IrRhCoCu(11-20) surface in P3m1, #156, t_film = 7.9 Å by PBEsol -> mean nearest-neighbour (NN) spacing 2.473 Å, film thickness t from the outermost nuclear positions 6.487 Å, shortest interatomic distance d_min 2.413 Å
YFeB in P4/nmm, (100) surface, 8.8 Å film by PBEsol -> mean density of states in a window of roughly ±0.2 eV centred on EF 0.901 states/eV per atom, maximum spin magnetic moment on a single atom 0.000 μB